First-principles data

[r²SCAN] HfIrTi2 (space group No. 71): Hf 5d orbital occupancy per atom = 3.1, occupied Hf 5d band center relative to the Fermi level = -2.53 eV, Ti 3d orbital occupancy per atom = 2.9, occupied Ti 3d band center relative to the Fermi level = -1.47 eV, Ir 5d orbital occupancy per atom = 7.9, occupied Ir 5d band center relative to the Fermi level = -3.59 eV
[r²SCAN+rVV10] CuInSe5Sn2 (space group No. 36): Cu 3d orbital occupancy per atom = 9.6, occupied Cu 3d band center relative to the Fermi level = -2.26 eV, In 5s orbital occupancy per atom = 1.1, occupied In 5s band center relative to the Fermi level = -5.80 eV, In 5p orbital occupancy per atom = 1.6, Sn 5s orbital occupancy per atom = 1.7
[r²SCAN] UPSe (space group P4/nmm): U 6d orbital occupancy per atom = 2.5, U 5f orbital occupancy per atom = 3.0, occupied U 5f band center relative to the Fermi level = -0.60 eV, P 3p orbital occupancy per atom = 3.3, occupied P 3p band center relative to the Fermi level = -3.11 eV, Se 4p orbital occupancy per atom = 4.3
[r²SCAN] SmGdV2O8 (space group I-4m2): Sm 5d orbital occupancy per atom = 1.1, Sm 5d-band center vs. VBM (occupied states) = -2.50 eV, Gd 5d orbital occupancy per atom = 1.1, Gd 5d-band center vs. VBM (occupied states) = -2.49 eV, Gd 4f orbital occupancy per atom = 7.1, Gd 4f-band center vs. VBM (occupied states) = -1.95 eV